Calculated properties

Sn2AuPd3 (P-3m1) / MS0 / formation energy -0.47 eV/atom
VTa2CN2 (Ama2) / hybrid DFT (HSE06) / formation energy -0.86 eV/atom
AlIn3Cd2O8 (R-3m) / DFT-PBEsol / formation energy -1.73 eV/atom
PtK2Se2 (Cmc2_1) / DFT (r2SCAN) / formation energy -1.06 eV/atom
In2TeSe (R3m) / r2SCAN+D3(BJ) / formation energy -0.54 eV/atom
Ga3Zn3Mo (R-3m) / PET-MAD-S 1.6 (machine-learned potential) / formation energy -0.12 eV/atom
YBa2SbO6 (R-3) / DFT (LDA) / formation energy -3.12 eV/atom
AlGaZnS2O2 (C2) / DFT-PBEsol / formation energy -1.44 eV/atom
SnInRbBr6 (P312) / r2SCAN+SOC / formation energy -1.29 eV/atom
RuHfSc4 (P4/mmm) / DFT-PBEsol / formation energy -0.20 eV/atom
Mg4Sr4Si3Ge (Pm) / PET-OMAD-S (machine-learned potential) / formation energy -0.46 eV/atom
CuRuZr4 (P4/mmm) / hybrid DFT (HSE06) (remark: doubtful: it includes the strain energy of another functional's geometry) / formation energy -0.33 eV/atom
LiCa2PSe (P4/mmm) / LAK / formation energy -1.23 eV/atom
wurtzite-derived MoZn3N4 / PET-OMat-S (machine-learned potential) / formation energy -0.26 eV/atom
CuRhMo2 (Pmmm) / vdW-DF-C09 (remark: doubtful: it includes the strain energy of another functional's geometry) / formation energy 0.02 eV/atom
Al2Te3 (I4_1md) / r2SCAN+D3(BJ)-ATM+SOC (remark: doubtful: it includes the strain energy of another functional's geometry) / formation energy -0.50 eV/atom; vs expt.: Al2Te3 (phase not stated): formation enthalpy -78 kcal/mol (298 K, combustion microbomb calorimetry)
AuZnSr2Ba2 (P-4m2) / AM05 (remark: doubtful: it includes the strain energy of another functional's geometry) / formation energy -0.17 eV/atom
HgCd3SSe3 (Amm2) / hybrid DFT (HSE06) / formation energy -0.64 eV/atom
ScRhNiLi (F-43m) / PET-OMat-S (machine-learned potential) / formation energy -0.42 eV/atom
BAl4As4Sb (I-4m2) / DFT-PBEsol / formation energy -0.12 eV/atom
AuSr2O2Br (R-3m) / vdW-DF2 / formation energy -2.41 eV/atom
ZnRh2Nb (P4/mmm) / hybrid DFT (HSE06) / formation energy -0.59 eV/atom
Al5PSb4 (R3m) / PET-OMat-S (machine-learned potential) / formation energy -0.19 eV/atom
AlLaSe2 (P2_1/m) / vdW-DF-C09 (remark: doubtful: it includes the strain energy of another functional's geometry) / formation energy -1.42 eV/atom
PdPtHf2 (P4/mmm) / DFT (r2SCAN) / formation energy -0.83 eV/atom
HgSnSe (P3m1) / DFT (r2SCAN) / formation energy -0.23 eV/atom
ZrCaB4 (P6/mmm) / DFT-PBEsol / formation energy -0.63 eV/atom
InZrSc (I4mm) / DFT (r2SCAN) / formation energy -0.36 eV/atom
Bi6Ag3PtNi2 (R-3) / PET-OMat-S (machine-learned potential) / formation energy -0.04 eV/atom
Ru2Pt (I4/mmm) / DFT (LDA) (remark: doubtful: it includes the strain energy of another functional's geometry) / formation energy 0.00 eV/atom
InHf4PC2 (P-6m2) / DFT (r2SCAN) / formation energy -1.04 eV/atom
V2MoS5Te (P3m1) / rVV10 / formation energy -0.84 eV/atom